Calculated properties

Q: What does r²SCAN give for filled skutterudite Os4NdAs12?
A: The first-neighbor distance r(Os–As) is 2.46 Å and the first-neighbor distance r(Nd–As) is 3.24 Å.

Task: estimate the r2SCAN+rVV10 result for orthorhombic C3H7NS (P212121).
Answer: first-neighbor distance r(C–H) 1.09 Å, first-neighbor distance r(C–N) 1.32 Å and first-neighbor distance r(C–S) 1.67 Å